Simulation summary

amorphous SiO2 with 4.1 OH per nm², band of the O-H stretch of OH bonded to Si (one mode per cell) at the reacting site before the step O-H* + O-MoCl4* → (O)2MoCl3* + HCl (earlier: MoCl5 binds at O-H and loses Cl as HCl), 1.5 nm² cell
functional: r2SCAN+rVV10
remark: not checked against measurements; one small patch, and a learned potential made the glass
infrared intensity (per cell, field normal to the surface): 63 km/mol